DFT results

monoclinic Na₂Sb₄O₇ [C2/c, No. 15]; r²SCAN; elastic constant C11: 36.4 GPa; elastic constant C12: 9.9 GPa; elastic constant C13: 8.4 GPa; elastic constant C22: 41.4 GPa; elastic constant C23: 27.8 GPa; elastic constant C33: 66.4 GPa
triclinic Co₃OF₅ [P-1, No. 2]; r²SCAN+U; elastic constant C24: -32.0 GPa; elastic constant C25: -10.9 GPa; elastic constant C26: -27.2 GPa; elastic constant C34: -1.9 GPa; elastic constant C35: -3.7 GPa; elastic constant C36: 16.6 GPa
tetragonal Sc₄Pt₃In [P4/mmm, No. 123]; r²SCAN; elastic constant C11: 192 GPa; elastic constant C12: 82.1 GPa; elastic constant C13: 110 GPa; elastic constant C33: 149 GPa; elastic constant C44: 59.7 GPa; elastic constant C66: 30.9 GPa
NiAl14 [P42/mnm]; r²SCAN; elastic constant C11: 155 GPa; elastic constant C12: 77.4 GPa; elastic constant C13: 54.7 GPa; elastic constant C33: 181 GPa; elastic constant C44: 10.4 GPa; elastic constant C66: 14.4 GPa
monoclinic Nb₂PdTe₄ [C2/m, No. 12]; r²SCAN; elastic constant C44: 36.1 GPa; elastic constant C55: 23.1 GPa; elastic constant C66: 18.1 GPa; elastic constant C15: -7.4 GPa; elastic constant C25: 18.8 GPa; elastic constant C35: -1.3 GPa
MnPt8 [Immm]; r²SCAN; elastic constant C11: 387 GPa; elastic constant C12: 174 GPa; elastic constant C13: 204 GPa; elastic constant C22: 361 GPa; elastic constant C23: 216 GPa; elastic constant C33: 327 GPa
triclinic C₂₂H₃₆MnN₆O₁₂ [P-1, No. 2]; r²SCAN+rVV10; elastic constant C45: -0.4 GPa; elastic constant C46: 2.4 GPa; elastic constant C56: 0.0 GPa
kagome LuV₆Sn₆; r²SCAN; elastic constant C11: 255 GPa; elastic constant C12: 76.2 GPa; elastic constant C13: 59.6 GPa; elastic constant C33: 267 GPa; elastic constant C44: 77.8 GPa
orthorhombic Ba₂GaTiS₅ [Cmc2₁, No. 36]; r²SCAN+rVV10; elastic constant C11: 107 GPa; elastic constant C12: 29.3 GPa; elastic constant C13: 36.7 GPa; elastic constant C22: 69.7 GPa; elastic constant C23: 36.2 GPa; elastic constant C33: 75.7 GPa
CoSiO3 [Pbca]; r²SCAN+U; elastic constant C44: 60.8 GPa; elastic constant C55: 71.8 GPa; elastic constant C66: 65.6 GPa
orthorhombic ThO₂ [Pnma, No. 62]; r²SCAN; elastic constant C44: 42.5 GPa; elastic constant C55: 64.5 GPa; elastic constant C66: 89.4 GPa
tetragonal Li₂VO(SO₄)₂ [I4cm, No. 108]; r²SCAN+U; elastic constant C11: 124 GPa; elastic constant C12: 57.6 GPa; elastic constant C13: 20.8 GPa; elastic constant C33: 43.7 GPa; elastic constant C44: 14.1 GPa; elastic constant C66: 69.2 GPa